Computed values

Crystal; Symmetry; Method; Modulus of rigidity [GPa]; Young modulus [GPa]
neodymium copper phosphide (NdCu4P2); Pnnm; DFT-LDA; 71; 184